Computed values

Calculations on an O atom (bonded to 2 In, 1 Ga and 1 Zn at 1.81 to 2.45 Å) in amorphous InGaZnO4 quenched at 270 K/ps (melt-quench model no. 5, without defects) with r2SCAN meta-GGA (remark: such values missed their lab check; a learned potential made the glass) yield a ¹⁷O quadrupolar coupling constant C_Q of 2.45 MHz and an electric field gradient asymmetry parameter of 0.44.

With CCSD(T)//ωB97X-D3(BJ), we obtain for gaseous SiMe3 (name: trimethylsilyl radical) an AEA of 0.91 eV.

With ωB97M-V//ωB97X-D3(BJ), we obtain for gaseous OsMe2⁻ (quartet, anion of: dimethylosmium) a relative electronic energy of the doublet state (quartet = 0) of 0.37 eV.

With LAK on r2SCAN+rVV10 geometries, we obtain for 2H-MoS2:V (P63/mmc, 12.5% Mo-site substitution, [V] = 2.3×10²¹ cm⁻³) (bulk layered material, ordered neutral dopants, lattice constants fixed at pristine r2SCAN+rVV10 values, SOC neglected) (remark: the same calculation in HSE06 missed its lab check) an optical mass for E ∥ c in the rigid-band model of the undoped crystal at matched hole density of 1.14 m0 and an optical effective mass perpendicular to the c axis of the undoped host in the rigid-band approximation at the same hole concentration of 0.899 m0.

With r2SCAN-D4//ωB97X-D3(BJ), we obtain for the gas-phase dissociative ionization e⁻ + MoMe(CO)3 → Mo(CO)3 + CH3⁺ + 2 e⁻ (remark: not checked against measurements) a thermochemical reaction threshold ΔE(0 K) of 11.78 eV.

With LAK on r2SCAN geometries, we obtain for Bi-doped Si3Ge (P-4m2, 0.694% of Si sites substituted, 2.5×10²⁰ cm⁻³) (ordered alloy, periodic array of neutral dopants, site beside 2 Si and 2 Ge, at the undoped r2SCAN lattice, site symmetry mm2, no spin-orbit coupling) (remark: not checked against measurements; another form is close in energy, and other methods may prefer it) a band velocity at the Fermi surface normalized to the undoped band's (corrected for the dopant array's band folding) of 0.97, a spectral weight of the unfolded band at the Fermi surface of 90 %, a fraction of the band's weight on bismuth at the Fermi surface of 2.9 % and a percentage contribution of the replaced atom to the undoped band at the Fermi level of 0.5 %.

Calculations on a P_Si-Va_O pair in α-quartz SiO2 (charge 0, spin 1/2, about C1 symmetry, nucleus: O with 2 Si at 1.61 to 1.64 Å, 1.64 Å from the atom with the most spin, the lower in isotropic coupling's size of 2 such) with HSE06 hybrid DFT yield a l = 1 component of the spin population in the atom's PAW sphere of 0.009 electrons.

Calculations on Pd on Zr's site in ZrO2 (P42/nmc) (in the growth that favours it most, with chemical potentials relative to the elements of -0.08 eV for Pd and -8.96 eV for Zr) with r2SCAN with HSE06 band edges (remark: an unsure finite-size correction; not checked against measurements) yield a formation energy at the VBM for charge state +6 of -3.92 eV.

With r2SCAN+rVV10, we obtain for one Pt atom on free-standing pristine monolayer h-BN, at 2% biaxial tension (where it lands) an electrons lost by Pt according to Bader charge analysis of -0.09 e, a Hirshfeld magnetic moment of Pt of 0.00 μB, a total magnetic moment of 0 μB and a shortest platinum–nitrogen distance of 2.00 Å.

Calculations on Cu3Au-type VIr3 (structure optimized with r2SCAN) with PBEsol + Boltzmann transport with a constant mean free path (remark: the same calculation in r2SCAN missed its lab check) yield an ordinary RH (295 K, B → 0) of 0.526 ×10⁻¹⁰ m³/C.

With B3LYP-D4/C-PCM, we obtain for the second intermediate in the aqueous cleavage of the Si-O bond of Si(OH)F2-OSi(OH)3 (a cluster model of SiO2) by water (helped by H3PO4) (3 further explicit waters, etchant at 1 mol/L, associative path; at this point: adduct) a silicon–oxygen separation along the bond to the leaving group of 1.653 Å.

Calculations on the gas-phase silylation Hf(CH3O)4 + SiH4 → Hf(CH3O)3(SiH3) + CH3OH with ωB97X-D3(BJ) yield an entropy of reaction at 298 K and 1 bar of 34.0 J/(mol K) and a ΔZPE_rxn of 8.2 kJ mol⁻¹.